DFT results

We ran r2SCAN meta-GGA on an antimony atom occupying a cobalt lattice site in L10 CoPt (1 of 16 replaced) and found that its maximum local spin moment is 2.211 Bohr magnetons.
When a cobalt atom occupying a zinc lattice site in zinc-blende ZnS (1 of 27 replaced) is calculated with r2SCAN meta-GGA, the net spin magnetization integrated over the cell is 3 Bohr magnetons and the maximum local spin moment is 2.421 Bohr magnetons.
We ran r2SCAN meta-GGA on a (11-20) slab of trigonal BaLaAl2Ge2 in P-3m1 (6.4 Å thick layer) and found that its density of states within about 0.2 eV of the Fermi energy is 0.574 states/eV per atom.
We ran DFT (PBEsol) on a (001) film of Sc2NiAl4Si2 (about 9 Å thick (on the ordered crystal's own axes), with Hf for the outermost Sc) and found that its density of states within about 0.2 eV of the Fermi energy is 0.474 states/eV per atom.
We ran DFT (PBEsol) on a palladium atom occupying a gallium lattice site in wurtzite GaP (1 of 18 replaced) (remark: doubtful) and found that its net spin magnetization integrated over the cell is 0.257 Bohr magnetons and its maximum local spin moment is 0.054 Bohr magnetons.
We ran GFN1-xTB (tight binding) on hexagonal TaNb2WS8 in P-6m2 and found that its density of states within about 0.4 eV of the Fermi energy is 0.678 states/eV per atom.
We ran DFT (PBEsol) on monoclinic Ca2BiSb2 in C2/m and found that its a is 9.856 Å, its unit-cell parameter b is 7.674 Å, its lattice parameter c is 4.348 Å, its ρ is 5.993 g cm⁻³, its average distance from each atom to its closest neighbor is 3.176 Å and its mean bond length at the Ca site for 8-fold coordination is 3.318 Å.
We ran HISS on a (100) slab of tetragonal Mg3ZnO4 in P4/nmm (7.5 Å thick layer) and found that its IP is 5.61 eV.
We ran MS0 on a neutral native aluminum interstitial in hexagonal CaAl2Si2 in P63/mmc (vs. pure elements, 30 atoms/cell) (remark: doubtful: it includes the strain energy of another functional's geometry) and found that its defect formation energy is 1.67 eV.
When a neutral Nb vacancy (site 3 of 3) in Nb5Te in Cmmm (24-atom cell) is calculated with r2SCAN meta-GGA, the density of states within about 0.4 eV of the Fermi energy is 0.800 states/eV per atom.
We ran HSE06 hybrid DFT on the (100) surface of AgCuHgSiS4 in I-4 (8.3 Å film) and found that its computed minimum direct band gap is 0.702 eV.
When L12 Pt3Sn is calculated with DFT-LDA, the density of states within about 0.4 eV of the Fermi energy is 0.342 states/eV per atom.